DFT results

Within DFT-r2SCAN, RbPbBi [P63mc] is found to have a computed band gap of 0.40 eV.